According to GGA-PBE, Tm2Ir3PtB4 (C2) has an elastic shear modulus of 54.1 GPa and a Young modulus of 148 GPa.